{"formula": "Ni3O4", "sg": "Cmmm", "xc": "r2SCAN+U", "total magnetic moment per atom [μB/atom]": 0.00}
{"formula": "Nb4VO12", "sg": "P1", "xc": "r2SCAN+U", "total magnetic moment per atom [μB/atom]": 0.06}
{"formula": "orthoferrite YbFeO3", "sg": "Pnma", "xc": "r2SCAN+U", "total magnetic moment per atom [μB/atom]": 0.00, "expt.": "saturation moment per atom = 0.009 μB (orthoferrite, in a saturating field, weak ferromagnetic moment of canted antiferromagnet)"}
{"formula": "Ca2TiNbO6", "sg": "P21/m", "xc": "r2SCAN+U", "total magnetic moment per atom [μB/atom]": 0.00}
{"formula": "ScMoO4", "sg": "Pbcn", "xc": "r2SCAN+U", "total magnetic moment per atom [μB/atom]": 0.00}
{"formula": "MnCr2O8", "sg": "P-3", "xc": "r2SCAN+U+rVV10", "total magnetic moment per atom [μB/atom]": 0.27}
{"formula": "VP2O7", "sg": "Fdd2", "xc": "r2SCAN+U", "total magnetic moment per atom [μB/atom]": 0.00}
{"formula": "K2NaCuF6 elpasolite", "xc": "r²SCAN", "total magnetic moment per atom [μB/atom]": 0.00}
{"formula": "Sr2FeO3Cl", "sg": "P4/nmm", "xc": "r2SCAN+U", "total magnetic moment per atom [μB/atom]": 0.00}
{"formula": "Sc4Co7Ge6", "sg": "Im-3m", "xc": "r²SCAN", "total magnetic moment per atom [μB/atom]": 0.00}
{"formula": "Na2Ti3Cl8", "sg": "C2/m", "xc": "r2SCAN+U", "total magnetic moment per atom [μB/atom]": 0.15}
{"formula": "CsV(SO4)2", "sg": "P-3", "xc": "r2SCAN+U", "total magnetic moment per atom [μB/atom]": 0.17}